- hydroxylated α-Al2O3(1-102), with 4.1 terminal OH and 4.1 bridging OH per nm², after replacing 5.8 OH per nm² by Cl, surface area of 1.22 nm² per cell: RPBE//r2SCAN+rVV10 (remark: a rebuilt layer, which a real surface needn't reach; the starting surface has a lower form) surface-modification-induced change in vacuum level relative to the electrostatic potential at the slab center 1.56 eV
- F/NH-terminated β-Si3N4(0001) (6.0 F/nm², 6.0 NH/nm²) after adsorption of 5.3 HF/nm², surface area of 1.50 nm² per cell: RPBE//r2SCAN+rVV10 (remark: a rebuilt layer, which a real surface needn't reach) surface-modification-induced change in vacuum level relative to the electrostatic potential at the slab center -0.56 eV
- GaN(0001), with NH2 on three in four of the top Ga atoms and NH3 on the rest, after adsorbing 1.0 HF per nm², 1.05 nm² cell: HSE06//r2SCAN+rVV10 (remark: the polar slab has an unscreened field) surface-modification-induced change in vacuum level relative to the electrostatic potential at the slab center -0.12 eV
- initially bare 4H-SiC(11-20), after adsorbing 18.6 F per nm², 1.07 nm² cell: rev-vdW-DF2//r2SCAN+rVV10 (remark: a rebuilt layer, which a real surface needn't reach; r2SCAN+rVV10 missed its lab check on level shifts) surface-modification-induced change in vacuum level relative to the electrostatic potential at the slab center 1.51 eV
- α-cristobalite SiO2(101) in reconstructed form, with surface NH2, after F substitution of 3.7 NH2 per nm², surface area of 1.63 nm² per cell: RPBE//r2SCAN+rVV10 (remark: the surface is metastable, as it has a lower form) surface-modification-induced change in vacuum level relative to the electrostatic potential at the slab center 1.82 eV
- initially bare Ge(100), with buckled dimers (p(2×2)), after adsorbing 7.8 I per nm², 1.28 nm² cell: HSE06//r2SCAN+rVV10 (remark: a rebuilt layer, which a real surface needn't reach; r2SCAN+rVV10 missed its lab check on level shifts) surface-modification-induced change in vacuum level relative to the electrostatic potential at the slab center 1.02 eV
- otherwise bare Y2O3(111) slab in the bixbyite structure carrying 6.2 adsorbed HBr per nm², surface area of 1.94 nm² per cell: RPBE//r2SCAN+rVV10 (remark: a rebuilt layer, which a real surface needn't reach) surface-modification-induced change in vacuum level relative to the electrostatic potential at the slab center 1.19 eV
- initially bare GaAs(110), after adsorbing 11.8 Br per nm², 1.35 nm² cell: HSE06//r2SCAN+rVV10 (remark: a rebuilt layer, which a real surface needn't reach; r2SCAN+rVV10 missed its lab check on level shifts) surface-modification-induced change in vacuum level relative to the electrostatic potential at the slab center 0.81 eV
- initially bare Si(111)-(2×2) adatom–rest-atom surface after adsorption of 7.8 HBr per nm², surface area of 1.53 nm² per cell: HSE06//r2SCAN+rVV10 (remark: a rebuilt layer, which a real surface needn't reach; r2SCAN+rVV10 missed its lab check on level shifts) surface-modification-induced change in vacuum level relative to the electrostatic potential at the slab center 0.67 eV